r²SCAN run on CaKSbCl6 [P312] (remark: doubtful: two programs disagree under PBEsol) finished: harmonic mean of the directional hole effective masses = 5.030 m_0